First-principles data

With RPBE//rev-vdW-DF2, we obtain for the reaction SiHCl2* → SiCl2* + H* on Si-terminated IrSi(011) (axes b < a < c) (remark: not checked against measurements) a reaction energy (each species adsorbed separately) of -0.27 eV.
Calculations on SiH3N(CH3)2* dissociation to SiH2N(CH3)2* + H* at the (110) surface of molybdenum with optB88-vdW//rev-vdW-DF2 (remark: not checked against measurements) yield a reaction energy (each species adsorbed separately) of -0.31 eV.
With LAK on r2SCAN geometries, we obtain for an O atom (bonded to 1 Ga and 2 Zn; 3.32 Å from the defect) at an O vacancy (charge +2; the missing O was bonded to 1 Ga and 2 Zn; nearest metals Zn at 2.4 Å, Zn at 2.5 Å, Ga at 3.0 Å, Zn at 3.6 Å and Zn at 3.6 Å) in amorphous oxide with a metal composition of In:Ga:Zn = 1:1:2 (remark: such values missed their lab check; a learned potential made the glass) a quadrupole coupling C_Q of ¹⁷O of 5.31 MHz.
Calculations on the ligand transfer O* + SOCl2 → O-SOCl* + Cl*, which hands Cl to a top Hf atom (originally bonded to 5 O) on bare amorphous HfO2 surface (1.19 nm² supercell) with r2SCAN+rVV10 (remark: one patch of a glass that a learned potential made) yield a zero-point correction to the adsorption energy before reaction of 0 eV and a zero-point correction to the reaction energy (from the separated reactants to the product) of 0.04 eV.
With r2SCAN molecular dynamics, we obtain for the recoil ejection of O from the surface of bare α-quartz SiO2(0001), closed by siloxane bridges (kick 50° from the outward normal at a random open azimuth to the O atom, which has 2 O-Si bonds to the surface and is outermost, 1.44 nm² cell at 0 K) (remark: not checked against measurements) a threshold recoil energy of 11.8 eV and a ratio of the threshold recoil energy to the frozen-atom removal energy of 1.30.
With PBE0-D3(BJ), we obtain for gaseous Ru(dmpd)2 (dmpd: 2,4-dimethylpentadienyl) a shortest Ru-C distance (centre to ligand) of 2.162 Å, a longest Ru-C distance (centre to ligand) of 2.204 Å, an intrinsic atomic orbital charge on the central Ru of 0.73 e and a Bader charge on the central Ru of 0.74 e.
With PBE0-D3(BJ)//ωB97X-D3(BJ), we obtain for the gas-phase dissociative electron attachment e⁻ + Nb(NMe2) → Nb⁻ + NMe2 (remark: not checked against measurements; an atom's spin-orbit lowering may be too small) a thermochemical threshold energy at 0 K of 2.88 eV.
Calculations on an O atom (of a hydroxyl; neighbours Zn at 2.03 Å (which has 5 O), In at 2.15 Å (5 O), In at 2.30 Å (6 O); H at 0.966 Å; 0.97 Å from the defect) at an O vacancy holding two H (charge +2; as one H on metal and a hydroxyl; the missing O was bonded to 4 In and 1 Zn; nearest metals Zn at 2.0 Å, In at 2.3 Å, In at 2.6 Å, In at 2.7 Å and In at 2.8 Å) in amorphous indium zinc oxide with an atomic In:Zn ratio of 5:1 with LAK ΔSCF on r2SCAN geometries (remark: a learned potential made the glass; without the cell's charged background, about 0.2 eV higher per unit of positive charge) yield a core-level O 1s binding-energy shift (relative to its element's mean in the defect-free film) of 1.98 eV.
With PBE0-D3(BJ)/SMD//B3LYP-D4 with no outer waters, we obtain for the aqueous equilibrium [Zr(OH)2(H2O)6]²⁺ + C2H8O7P2 ⇌ [Zr(C2H6O7P2)(H2O)6]²⁺ + 2 H2O (ligand, in any protonation state: 1-hydroxyethane-1,1-diphosphonate) (remark: not checked against measurements, and ωB97M-V/SMD's mean absolute error on binding constants is 8.1 log units) a log10 of the equilibrium constant at 25 °C of 16.7.
Calculations on the etch step *NH + HF(g) → F (on 1 Ga) + *NH-H (HF splitting its H-F bond; once the site has reacted with 1 HF) on GaN(10-10) (clean surface) (cell area 0.99 nm²) with r2SCAN+rVV10 (remark: not checked against measurements; a higher saddle may lie on the way) yield an activation barrier (from the adsorbed state) of 0.96 eV, a transition-state energy (relative to the separated reactants) of -0.30 eV and a reverse barrier of 1.13 eV.
Calculations on an O atom (of a hydroxyl; neighbours Zn at 2.00 Å (which has 5 O), Zn at 2.05 Å (4 O), In at 2.21 Å (5 O); H at 1.001 Å; 1.0 Å from the defect) at interstitial H (charge +1; as a hydroxyl; nearest metals Zn at 2.4 Å, Zn at 2.4 Å, In at 2.5 Å, Ga at 2.6 Å and Ga at 2.9 Å) in amorphous InGaZnO4 (cooled at 3 K/ps) with r²SCAN (remark: such values missed their lab check; a learned potential made the glass; includes a lasting rearrangement of the glass) yield a quadrupole coupling C_Q of ¹⁷O of -3.77 MHz and a field-gradient asymmetry η of 0.36.
With r2SCAN+rVV10, we obtain for dicobalt hexacarbonyl tert-butylacetylene adsorbed on hydroxylated bixbyite Y2O3(111), with 3.1 bridging OH per nm² (molecularly adsorbed at 0.52 per nm²) a shortest bond from adsorbate O to surface Y of 2.36 Å, a shortest bond from adsorbate C to surface Y of 2.90 Å, a shortest bond from adsorbate C to surface O of 1.33 Å, a shortest hydrogen bond (O-H···O, from the surface's H to the acceptor) of 2.13 Å, a largest change in Co-C bond length on adsorption of 0.170 Å and a largest change in C-O bond length on adsorption of 0.100 Å.
Calculations on a Ga atom (bonded to 4 O; 3.57 Å from the defect) at interstitial H (charge -1; as a hydroxyl; nearest metals Ga at 2.5 Å, Ga at 2.6 Å, Zn at 2.6 Å, In at 2.8 Å and Ga at 2.8 Å) in amorphous oxide with a metal composition of In:Ga:Zn = 1:2:1 with LAK on r2SCAN geometries (remark: such values missed their lab check; a learned potential made the glass; it may ionize in a larger cell; metals trap two of the electrons, and in HSE06 such forms are almost never as stable as charge +1; the sign means little, as η is near 1) yield a quadrupole coupling C_Q of ⁷¹Ga of 14.6 MHz.
With r²SCAN, we obtain for W at the (11-23)[1-100] symmetric tilt grain boundary in hcp Ru (one solute atom per 0.83 nm²) (remark: not checked against measurements; the host has moments that may be an artifact) a free-surface segregation energy from a substitutional site in bulk Ru (negative if bound) (solute left where the cleavage finds it) of 0.28 eV.
With LAK + Boltzmann transport with a constant mean free path, we obtain for Ag3 Al2 La1 in P6/mmm (at the r2SCAN equilibrium geometry) (remark: the same calculation in r2SCAN missed its lab check) an ordinary weak-field Hall coefficient at 295 K (negative if electron-like) (field along a) of 1.34 ×10⁻¹⁰ m³/C, an ordinary weak-field Hall coefficient at 295 K (negative if electron-like) (field along c) of 3.49 ×10⁻¹⁰ m³/C and an ordinary weak-field Hall coefficient at 295 K (negative if electron-like) (averaged over directions) of 2.06 ×10⁻¹⁰ m³/C.
Calculations on the 13 non-hydroxyl O atoms (those within 4 Å of the defect) at interstitial H (charge +1; as a hydroxyl; nearest metals Zn at 2.6 Å, In at 2.6 Å, In at 2.6 Å, Zn at 3.0 Å and Ga at 3.0 Å) in amorphous oxide with a metal composition of In:Ga:Zn = 2:1:1 with r²SCAN (remark: not checked against measurements; a learned potential made the glass; without the cell's charged background, about 0.2 eV higher per unit of positive charge) yield a mean initial-state O 1s binding-energy shift (relative to the same atoms without the defect) of 0.14 eV.
Calculations on gaseous GeI2 (name: diiodogermylene) with r2SCAN-D4//ωB97X-D3(BJ) (remark: not checked against measurements) yield an adiabatic ionization energy of 8.81 eV and an adiabatic electron affinity of 1.94 eV.
With CCSD(T)//ωB97X-D3(BJ), we obtain for gaseous Rh(OMe) (name: methoxorhodium) (remark: not checked against measurements; a ground state's spin is unsure) an adiabatic electron affinity of 1.12 eV.
With r2SCAN+rVV10//rev-vdW-DF2, we obtain for Ti(CH3)Cl3(ads) + AlCl2(ads) → Ti(CH3)Cl2(ads) + AlCl3(ads) on Al-terminated γ-TiAl(110) (remark: this method puts whole depositions too far uphill; the energy of spin polarization is rev-vdW-DF2's; the slab's lower magnetic state isn't used) a reaction energy (each species adsorbed separately) of 0.36 eV.
Calculations on B on Si's site next to P on Si's site in beta-Si3N4 in P63/m (charge 0, C1 symmetry, local vibrational mode: the 2nd highest of 6, mostly of atoms other than the defect's P and B, in a phonon gap) with r²SCAN yield a share of the mode's kinetic energy (on an N 1.69 Å from the defect's P) of 0.39, a share of the mode's kinetic energy (on the defect's P) of 0.09, a share of the mode's kinetic energy (on an N 1.67 Å from the defect's P, the higher in share of 2 such) of 0.07, a share of the mode's kinetic energy (on an N 1.67 Å from the defect's P, the lower in share of 2 such) of 0.03 and a share of the mode's kinetic energy (on an N 1.58 Å from the defect's B) of 0.03.
With PBE0-D3(BJ), we obtain for gaseous ZnMe(SiCl3) a dipole moment of 2.73 D, a HOMO energy of -7.55 eV, a theoretical HOMO-LUMO gap of 6.16 eV, a zero-point energy of 108.8 kJ/mol, a standard entropy at 298 K of 414 J/(mol K) and a harmonic wavenumber of the strongest infrared band of 556 cm-1.
With r2SCAN+rVV10, we obtain for a Mo_Cd center in wurtzite CdS (remark: the spin is unsure) a unpaired electrons (charge +2) of 2, a unpaired electrons (charge +1) of 3, a local moment on the Mo atom (charge +2, in its PAW sphere) of 1.57 μB and a local moment on the Mo atom (charge +1, in its PAW sphere) of 2.29 μB.
With r2SCAN+rVV10, we obtain for a surface Al atom (bonded to 3 O, and to Cl of the adsorbate; 0.4 Å above the adsorbate-free surface's top heavy atom; one of 3 alike) beside intact adsorbed AlCl3 on bare α-Al2O3(0001) (coverage 0.73 per nm²) a shortest bond length Al-O of 1.70 Å, a longest bond length Al-O of 1.81 Å and a bond length Al-Cl (to the adsorbate) of 2.25 Å.
With r²SCAN, we obtain for the intrinsic stacking fault on (111) in CdTe in F-43m (under 3% compressive strain along the plane's normal, counting the work against that constant stress, repeated every 51 Å) (remark: not checked against measurements; a shift away from the gap comes only from the repetition) a theoretical band gap narrowing of -0.017 eV, a valence band edge relative to the perfect crystal's of -0.007 eV and a conduction band edge relative to the perfect crystal's of 0.010 eV.
With transition-state theory on r2SCAN+rVV10 with PBEsol's prefactor, we obtain for a single Cu adatom at a B-type step on Cu(111) with Ti in every other edge site (remark: this method missed its lab check on barriers; the slab's magnetism may be an artefact; the added element's arrangement is assumed; only a scale, as the barrier is under 3 kT) a rate per path of hopping on the terrace (25 °C) of 2.8e+11 s⁻¹, a rate per path of hopping on the terrace (100 °C) of 4.2e+11 s⁻¹, a rate per path of hopping on the terrace (250 °C) of 6.6e+11 s⁻¹ and a rate per path of hopping on the terrace (400 °C) of 8.5e+11 s⁻¹.
Calculations on S1 Sb3 Zr5 in P63/mcm (at the r2SCAN equilibrium geometry) with HSE06 yield a mean Fermi velocity of 4.55 ×10⁵ m/s.
Calculations on N(CH3)2 adsorbed on Si-terminated tetragonal MoSi2(112) precovered with 1.6 N(CH3)2 per nm² (1.24 nm² cell) with RPBE//rev-vdW-DF2 (remark: the same calculation in rev-vdW-DF2 missed its lab check on clean surfaces) yield a formation energy (against CH4(g), NH3(g) and H2(g)) of 1.88 eV and a change in adsorption energy from the clean surface (positive if weaker) of 0.36 eV.
With optB88-vdW//rev-vdW-DF2, we obtain for Co(Me-amd)2 adsorbed on Si-terminated CoSi2(111) (Me-amd: N,N'-dimethylacetamidinate) (remark: the same calculation in rev-vdW-DF2 missed its lab check) an adsorption energy (negative if bound) of -4.09 eV and a formation energy (against Co(s), CH4(g), NH3(g) and H2(g)) of 6.28 eV.
Calculations on interstitial O in amorphous In-Ga-Zn oxide (In:Ga:Zn = 10:1:1) (at a site where it rests at charge 0 as a peroxide ion, with O bonded to In at 2.28 Å, In at 2.28 Å, and O bonded to Ga at 1.92 Å, In at 2.23 Å, In at 2.60 Å, Fermi level at the conduction band minimum, against ½O2) with HSE06 (relaxed in HSE06) (remark: a learned potential made the glass; not checked against measurements, and a related check on crystals missed; one site in one model; includes a lasting rearrangement of the glass) yield a formation energy (charge -1) of 0.64 eV and a formation energy (charge -2) of -0.26 eV.
Calculations on a free-standing 1.09 nm thick (110) film of Ir in Fm-3m (8 atomic layers, with 9.5 O atoms/nm² adsorbed in an ordered layer on the top face, 300 K, current along [001]) with r²SCAN (remark: not checked against measurements) yield a ballistic conductance per width (Fermi level shifted by -0.2 eV) of 12.5 G₀/nm, a ballistic conductance per width (Fermi level shifted by -0.1 eV) of 14.9 G₀/nm, a ballistic conductance per width (Fermi level shifted by +0.1 eV) of 13.7 G₀/nm and a ballistic conductance per width (Fermi level shifted by +0.2 eV) of 13.5 G₀/nm.
Calculations on dysprosium-doped tetragonal HfO2 (space group P42/nmc) with Dy on 18.8% of its cation sites and compensating vacancies on 4.69% of its O sites (relaxed lattice parameters and positions (zero stress), one Hf26Dy6O61 SQS, no configurational averaging) with HSE06 (remark: not checked against measurements; the tetragonal cell is distorted, and is tetragonal only on average; nearer to cubic than to tetragonal) yield a shortest edge of the pseudocubic cell of 5.126 Å, a middle edge of the pseudocubic cell of 5.134 Å and a longest edge of the pseudocubic cell of 5.158 Å.
Calculations on the gas-phase reaction AlH2(OEt) → AlH2 + OEt with ωB97M-V//PBE0-D3(BJ) (remark: not checked against measurements) yield a bond dissociation enthalpy at 298 K of 484.2 kJ/mol, a Gibbs energy of reaction at 298 K and 1 bar of 435 kJ/mol, a Gibbs energy of reaction at 500 K and 1 bar of 401 kJ/mol and a Gibbs energy of reaction at 700 K and 1 bar of 367 kJ/mol.